Simulation summary

Q: What does r2SCAN+rVV10 give for AgZnInTe3 in Cm?
A: The percentage of total facet area from the dominant form in the equilibrium morphology is 36 %.

Task: estimate the r2SCAN result for ZrFe3Co3Ga6 in P-1 (remark: 28% if the elements aren't told apart).
Answer: percentage of total facet area from the dominant form in the equilibrium morphology 19 %

Task: estimate the r2SCAN+rVV10 result for Cu3GeSe4 in I-42m (remark: 36% if the elements aren't told apart).
Answer: percentage of total facet area from the dominant form in the equilibrium morphology 26 %

Q: What does r2SCAN give for Co3Pt7 in C2/m (remark: 74% if the elements aren't told apart)?
A: The percentage of total facet area from the dominant form in the equilibrium morphology is 41 %.

Task: estimate the r2SCAN result for Zr4CN3 in C2/m (remark: 97% if the elements aren't told apart).
Answer: percentage of total facet area from the dominant form in the equilibrium morphology 65 %

Q: What does r2SCAN+rVV10 give for PbY5Te4 in I4/m (remark: 95% if the elements aren't told apart)?
A: The percentage of total facet area from the dominant form in the equilibrium morphology is 61 %.

Q: What does r2SCAN give for orthorhombic Ca3Mn2O7 in Cmc21?
A: The percentage of total facet area from the dominant form in the equilibrium morphology is 39 % and the average surface energy γ_avg of the Wulff particle is 1.16 J/m2.

Task: estimate the r2SCAN+rVV10 result for K4Na4W7MoO24 in P4mm (remark: 50% if the elements aren't told apart).
Answer: percentage of total facet area from the dominant form in the equilibrium morphology 27 %

Q: What does r2SCAN give for ScHf5Si4 in P4/m (remark: 30% if the elements aren't told apart)?
A: The percentage of total facet area from the dominant form in the equilibrium morphology is 18 %.

Q: What does r2SCAN+rVV10 give for HfZr3N2 in Amm2 (remark: 43% if the elements aren't told apart)?
A: The percentage of total facet area from the dominant form in the equilibrium morphology is 22.9 %.

Q: What does r2SCAN give for Ti2AsTe2 in R-3m?
A: The percentage of total facet area from the dominant form in the equilibrium morphology is 84 % and the elongation ratio of the Wulff shape is 1.

Task: estimate the r2SCAN result for V13Cr3 in Amm2 (remark: 45% if the elements aren't told apart).
Answer: percentage of total facet area from the dominant form in the equilibrium morphology 29 %

Q: What does r2SCAN+rVV10 give for CuGe2As3 in Cc (remark: 30% if the elements aren't told apart)?
A: The percentage of total facet area from the dominant form in the equilibrium morphology is 14 %.

Q: What does PBEsol give for Ce4AsS3 in I4/mmm (face: (0 0 1)) (remark: 100% if the elements aren't told apart)?
A: The percentage of total facet area from the dominant form in the equilibrium morphology is 67 %.

Q: What does r2SCAN give for Fe8Co in I4/mmm (remark: 38% if the elements aren't told apart)?
A: The percentage of total facet area from the dominant form in the equilibrium morphology is 23 %.

Task: estimate the r2SCAN+rVV10 result for Fe4Co5 in I4/mmm (remark: 58% if the elements aren't told apart).
Answer: percentage of total facet area from the dominant form in the equilibrium morphology 31 %